Task: estimate the DFT (r2SCAN) result for Zn2SnO4 (P4122):Sb_Sn 12.5%, 1.5×10²¹ cm⁻³ (neutral dopants in a periodic supercell, undoped r2SCAN lattice parameters, without SOC) (remark: not checked against measurements).
Answer: free-electron count per dopant 1

Task: estimate the DFT (r2SCAN) result for Ga_Mg-doped MgZnO2 (Pmc21) at 6.25% site fraction, 1.3×10²¹ Ga/cm³ (ordered-alloy model without spin-orbit coupling, periodic arrangement of neutral dopant atoms, undoped bulk r2SCAN cell dimensions) (remark: not checked against measurements).
Answer: free-electron count per dopant 1

Task: estimate the LAK on r2SCAN geometries result for InGaZnO4 (space group R3m) doped with 1.4×10²¹ cm⁻³ P on 11.1% of the Ga sites (crystalline, separate Ga and Zn layers, periodic dopants (q = 0, site sym. m), undoped r2SCAN cell, w/o SOC) (remark: not checked against measurements; another form is close in energy, and other methods may prefer it).
Answer: free-electron count per dopant 2

Q: What does HSE06 on r2SCAN geometries give for fluorine-doped cubic SrTiO3 (space group Pm-3m), 2.08% O-site substitution, 1.0×10²¹ cm⁻³ (neutral dopants in a periodic supercell, undoped r2SCAN lattice parameters, without SOC) (remark: not checked against measurements; forms that distort the whole host were lower)?
A: The free-electron count per dopant is 1.

Task: estimate the r2SCAN on r2SCAN+rVV10 geometries result for 2H-WS2:I (P63/mmc, 6.25% S-site substitution, [I] = 2.3×10²¹ cm⁻³) (layered bulk crystal, periodic neutral dopants, pristine r2SCAN+rVV10 cell, no SOC) (remark: not checked against measurements; one dopant per cell can't show mixed charge states).
Answer: free-electron count per dopant 1